First-principles data

monoclinic HfO2 (P21/c), zirconium-copper pair (Zr_Hf–Cu_i), charge +2, spin 1/2, about C1 symmetry, nucleus: Zr with 7 O at 2.04 to 2.26 Å, part of the defect, 3.8 Å from the atom with the most spin; DD-PBE0 on HSE06 geometries (remark: hardly checked against measurements for such a metal; the isotropic part is numerically unsure by about 3 MHz; the isotropic part lacks core polarization); isotropic ⁹¹Zr HFCC: -1.36 MHz
alpha-quartz SiO2 (P3221), Ge on Si's site next to Zr on Si's site, charge -1, spin 1/2, about C1 symmetry, nucleus: Zr with 5 O at 1.92 to 2.57 Å, part of the defect, 3.15 Å from the atom with the most spin; DFT-HSE06 (remark: a lower, rearranged state exists; the isotropic part is numerically unsure by about 3 MHz; the isotropic part lacks core polarization); isotropic ⁹¹Zr HFCC: -2.88 MHz
wurtzite AlN (P63mc), Sc on Al's site next to Zr on Al's site, charge -1, spin 1, about Cs symmetry, nucleus: Zr with 5 N at 2.09 to 2.71 Å, part of the defect and with the most spin; DD-PBE0 on HSE06 geometries (remark: hardly checked against measurements for such a metal; much of the isotropic part may be the PAW potential's error; the isotropic part is numerically unsure by about 3 MHz; the orbital term is left out, and may be large; the isotropic part lacks core polarization); isotropic ⁹¹Zr HFCC: 28.9 MHz
monoclinic ZrO2, silver atom occupying a zirconium lattice site, charge -2, spin 1/2, about C1 symmetry, nucleus: Zr with 7 O at 1.97 to 2.28 Å, 3.84 Å from the atom with the most spin; r²SCAN on HSE06 geometries (remark: hardly checked against measurements for such a metal; the isotropic part is numerically unsure by about 3 MHz; the isotropic part lacks core polarization; in a test radical the isotropic part was over 25% off the all-electron value); isotropic ⁹¹Zr HFCC: -4.54 MHz